Simulation summary

Calculations on MgNiO2 (P4/mmm) with rigid-ion Morse (force field) yield an energy of mixing from MgO and NiO in the Fm-3m structure of 1.704 meV/atom.